the RPA on the volume (on PBEsol's orbitals) gives Fr₂PdBr₂Cl₂ (Cmce) a volume by the RPA of 36.19 Å³ per atom.
DFT-r2SCAN predicts that imiterite (Ag₂HgS₂) has a shear modulus of 13 GPa and a Young's modulus of 37 GPa.
r2SCAN+rVV10 predicts that tetragonal zircon BiVO4 (I41/amd) has an energy of formation of -2.15 eV/atom.
PBE with independent particles and HSE06's gap, at long wavelengths predicts that HoScS₃ (R32) (gap: HSE06, wavelength: 589, thickness: 500) has a long-wave refractive index by independent particles of 2.58 and a long-wave birefringence by independent particles of 0.019.